Crystal, Case, Theory, Remark, Result
gaseous CoH(iPr-amd), "name: (N,N'-diisopropylacetamidinato)hydridocobalt", r²SCAN-D4//ωB97X-D3(BJ), not checked against measurements; a ground state's spin is unsure, adiabatic ionization potential 6.95 eV
gaseous NbF4(NHtBu), name: (tert-butylamido)tetrafluoroniobium, PBE0-D3(BJ)//ωB97X-D3(BJ), not checked against measurements; the ion is at best metastable, adiabatic ionization potential 8.87 eV
gaseous Ni(O2CH)2, name: bis(formato)nickel, CCSD(T)//ωB97X-D3(BJ), not checked against measurements; a ground state's spin is unsure; spin-contaminated, adiabatic ionization potential 9.77 eV
gaseous NbF5(NCMe), name: (acetonitrile)pentafluoroniobium, ωB97M-V//ωB97X-D3(BJ), not checked against measurements, "ionization energy (adiabatic, cation rearranged) 11.66 eV; EA_v 0.44 eV; VDE of the anionic complex of weakly interacting fragments 3.19 eV"